First-principles data

[PET-OMAD-S (machine-learned potential)] β-WP2, -2% biaxial strain in the (001) plane: lowest zone-centre optic mode frequency (negative when imaginary) = 156.5 cm⁻¹
[MS2] Ga2 In1 Ti1 [P4/mmm, tetragonal]: cell volume per atom = 17.1 Å³/atom
[r²SCAN+rVV10] Rb2CrF5 [P4/mmm], +3% biaxial strain in the (001) plane: highest spin moment of any atom = 2.529 Bohr magnetons
[DFT (r2SCAN)] HfTiOS [P-3m1]: ΔE_f = -1.89 eV atom⁻¹
[PET-OMAD-S (machine-learned potential)] Cd1 O2 Sr1 [R-3m, rhombohedral]: cell volume per atom = 14.6 Å³/atom
[DFT-PBEsol] In2AlP3 [P63mc] (remark: without LO-TO splitting): highest Γ-point phonon frequency = 442 cm⁻¹
[MACE-MPA-0 (machine-learned potential)] Ag2 Hg1 S2 Sn1 Te2 [C2, monoclinic]: ΔE_f = -0.20 eV atom⁻¹
[DFT (LDA)] C3 Ge2 Si3 [P3m1, trigonal], +4.5% shear strain between [11-20] and [1-100]: density of electronic states g(E) within roughly 0.2 eV on either side of the Fermi level = 0.247 states/eV per atom, energy relative to the unstrained structure = 9.577 meV per atom, σ_shear = 4.981 GPa